DFT results

| Formula | System | Theory | Remark | Vertical charge transition level (+1 → +2, at the charge-+1 geometry) above the valence band edge of orthorhombic Hf0.5Zr0.5O2 [eV] | E_rel (q: +1 → +2, after the vertical transition) [eV] | ΔQ (+2/+1) [amu^½ Å] |
|---|---|---|---|---|---|---|
| O vacancy in the interfacial region of orthorhombic Hf0.5Zr0.5O2(100) on amorphous Al2O3 | at a depth of 0.7 Å in amorphous Al2O3 from interface 1, with 2 Al and 1 Hf nearest neighbors | HSE06 | one site in one model; a lower structure may be missing; this method missed its lab check | 2.82 | 1.59 | 3.5 |